Within HSE06 hybrid DFT, a neutral Ag-on-Cu antisite in AgCuIn4 in Cccm (36-atom cell, from the pure elements) (remark: doubtful: it includes the strain energy of another functional's geometry) is found to have an E<sub>form</sub> of 0.04 eV.
Within r2SCAN+SOC, an orthorhombic AlRu<sub>3</sub>Sc<sub>2</sub>(010) slab in Cmmm (19.7 Å thin film) is found to have a surface energy of 2.05 J m⁻².
Nb2CN in Imm2 was studied in MACE-MPA-0 (machine-learned potential), where its atomic volume equals 11.3 Å3/atom.
A 2D sheet of monoclinic SnVHfS<sub>6</sub> in Cm (N = 2 layers) was studied in rVV10, where its theoretical E<sub>g</sub> equals 0.00 eV.
rhombohedral CrTi<sub>4</sub>CN<sub>4</sub> in R-3m was studied in mBEEF, where its DOS near E<sub>F</sub> (about ±0.4 eV) equals 0.353 states/eV per atom, its spin polarisation of the electronic states near the Fermi level equals -15.21 % and its maximum local spin moment equals 2.599 Bohr magnetons.
Within r2SCAN+rVV10, a neutral Ni-on-Ga antisite in Sc2NiGa in P4/mmm (32-atom cell, from the pure elements) is found to have an E<sub>form</sub> of 0.59 eV.
Al substituting for Ge (next to 4 Ir and 2 Pt) in Ir3PtGe4 in Pm (1 in 16) was studied in r2SCAN+SOC, where its DOS near E<sub>F</sub> (about ±0.4 eV) equals 0.373 states/eV per atom.
rhombohedral Rh<sub>3</sub>LiNa<sub>2</sub>S<sub>6</sub> in R-3 was studied in HSE06 hybrid DFT, where its atomic volume equals 17.1 Å3/atom.
a tetragonal Zn<sub>3</sub>Pt(100) slab in I4/mmm (7.5 Å thin film) was studied in DFT (PBEsol), where its theoretical E<sub>g</sub> equals 0.00 eV.
Within DFT (PBEsol), a (110) film of MoPtPd (about 11 Å thick (on the ordered crystal's own axes), with Ni for the outermost Pd) is found to have a theoretical E<sub>g</sub> of 0.00 eV.
Within MACE-MPA-0+D3(BJ) (machine-learned potential), triclinic Ga<sub>2</sub>In<sub>2</sub>B<sub>4</sub>As<sub>5</sub>P<sub>3</sub> in P1 is found to have a ΔE<sub>f</sub> of 0.01 eV/atom.
Within WC, a rhombohedral Mo<sub>2</sub>Ti<sub>3</sub>(0001) slab in R-3m (18.3 Å thin film) (remark: doubtful: it includes the strain energy of another functional's geometry) is found to have a surface energy of 2.58 J m⁻².
A Zn-for-Si substitution (Zn<sub>Si</sub>) in β-Y<sub>2</sub>Si<sub>2</sub>O<sub>7</sub> in C2/m (on 1 of 6 sublattice sites) was studied in r2SCAN+D3(BJ), where its net μ<sub>spin</sub> per cell equals 2 Bohr magnetons and its maximum local spin moment equals 0.465 Bohr magnetons.
Within rev-vdW-DF2, rhombohedral AlRh<sub>3</sub>La<sub>2</sub> in R-3m is found to have a DOS near E<sub>F</sub> (about ±0.4 eV) of 0.445 states/eV per atom.
Within rVV10, a sheet of HfSn4SSe9 in Cm (2 layers) (remark: doubtful) is found to have an electron affinity of 5.75 eV.
A neutral Cd antisite on the Hg site (Cd<sub>Hg</sub>) (site 1 of 3) in tetragonal ordered Mg<sub>0.125</sub>Cd<sub>0.125</sub>Hg<sub>0.75</sub>S in P-42m (32 atoms per supercell) was studied in r2SCAN+SOC, where its theoretical maximum gap around the Fermi energy equals 0.545 eV and its theoretical energy gap between occupied and unoccupied states equals 0.545 eV.
A neutral Ca-on-Ga antisite (4-fold site) in CaGa2Al in Pnma (32-atom cell, from the pure elements) was studied in r2SCAN meta-GGA, where its E<sub>form</sub> equals 1.79 eV.
Within r2SCAN meta-GGA, tetragonal SnScY in P4/nmm is found to have a length of lattice vector a of 4.418 angstrom, a cell length c of 8.155 angstrom, a crystal density of 5.270 g/cm3, an average nearest-neighbor distance of 3.116 angstrom and a minimum interatomic distance of 3.076 angstrom.
A neutral H interstitial in Sr2PtH6 in Cmce (36-atom cell, from the pure elements) was studied in DFT (PBEsol) (remark: doubtful: it relaxed to a cell whose proportions differ from the given one's by over 8%), where its E<sub>form</sub> equals 1.01 eV.
MgVN2 in R-3m was studied in r2SCAN+SOC, where its magnetic moment equals 0.24 μB per atom.
Within DFT (PBEsol), a Zn-for-Fe substitution (Zn<sub>Fe</sub>) (next to 6 Al and 2 Ga) in orthorhombic ordered FeGa<sub>0.25</sub>Al<sub>0.75</sub> in Pmmm (with 12.5% zinc) is found to have a length of lattice vector a of 2.890 angstrom, a b lattice parameter of 4.036 angstrom, a cell length c of 8.078 angstrom, an average bond length at the dopant site (8 nearest neighbors) of 2.534 angstrom and a relative change in volume per atom of 2.109 %.
a tetragonal Sn<sub>2</sub>Pd<sub>4</sub>La(101) slab in I4/mcm (8.8 Å thin film) was studied in HSE06 hybrid DFT (remark: doubtful: it includes the strain energy of another functional's geometry), where its surface energy equals 1.19 J m⁻².
Within PET-OMAD-S (machine-learned potential), a neutral Hf-on-Nb antisite (site 1 of 3) in HfNb5C4 in P-1 (30-atom cell, from the pure elements) is found to have an E<sub>form</sub> of -0.30 eV.
Within optB86b-vdW, Ru substituting for Fe in L12 Ni3Fe in Pm-3m (1 in 8) (remark: doubtful: it includes the strain energy of another functional's geometry) is found to have a substitutional energy of 0.96 eV.
Within r2SCAN meta-GGA, a neutral Ni vacancy (site 4 of 5) in Mn2FePdNi8 in Amm2 (24-atom cell) is found to have an average outward relaxation of the first-neighbor shell around the defect of -0.021 angstrom and a largest displacement magnitude among host-lattice atoms of 0.112 angstrom.
Within MGGAC, a neutral missing Si atom (Va<sub>Si</sub>) (next to 4 Si, 2 Ta, 1 Ti and 1 V) in monoclinic VTa<sub>2</sub>TiSi<sub>8</sub> in C2 (36 atoms per supercell) is found to have a DOS near E<sub>F</sub> (about ±0.4 eV) of 0.389 states/eV per atom.
tetragonal AlGaFe in I4mm was studied in WC, where its theoretical energy gap between occupied and unoccupied states equals 0.000 eV.
Within DFT (PBEsol), monoclinic BiAg<sub>3</sub>Se<sub>4</sub> in C2/m is found to have a DOS near E<sub>F</sub> (about ±0.4 eV) of 0.397 states/eV per atom.
Within HSE06 hybrid DFT, a Cu-for-In substitution (Cu<sub>In</sub>) (6-fold site) in trigonal In<sub>3</sub>Pt<sub>2</sub> in P-3m1 (on 1 of 18 sublattice sites) (remark: doubtful) is found to have a substitutional energy of 0.80 eV.
A neutral missing N atom (v<sub>N</sub>) (site 1 of 3) in monoclinic CoLaN<sub>3</sub> in C2/m (pure-element reservoirs, 30-atom supercell) was studied in r2SCAN+rVV10 (remark: doubtful: it includes the strain energy of another functional's geometry), where its E<sub>form</sub> equals 1.97 eV.
Within r2SCAN meta-GGA, a Mg-for-Zn substitution (Mg<sub>Zn</sub>) (6-fold site) in cubic Zn<sub>3</sub>Ti<sub>3</sub>N in Fd-3m (on 1 of 12 sublattice sites) is found to have a length of lattice vector a of 11.46 angstrom, an average bond length at the dopant site (6 nearest neighbors) of 2.539 angstrom and a relative change in volume per atom of 1.590 %.
tetragonal Al<sub>2</sub>Rh<sub>3</sub>W in P4/mmm was studied in DFT (PBEsol), where its bulk modulus equals 247 GPa.